DFT results

We ran r2SCAN+rVV10 on A15 Mo3Os(1 1 0) surface and found that its work function is 4.46 eV.
We ran a hydrogen-like model (on r2SCAN+rVV10's band mass) on Te vacancy in SnGe7Te8 (R3m) (remark: a hydrogen-like estimate) and found that its defect's acceptor level by DD-RSH-CAM, above the valence-band top is 0.00 eV.
We ran r²SCAN on CaCu5-type NdPt5 and found that its density is 16.83 g/cm³, its energy above competing phases is -57 meV/atom and its states at Fermi level is 0.65 per eV per atom.
When cubic Ge3P4 (P-43m, cubic) is calculated with r²SCAN, the density is 3.98 g/cm³, the energy above competing phases is 45 meV/atom and the cohesive energy is 3.57 eV/atom.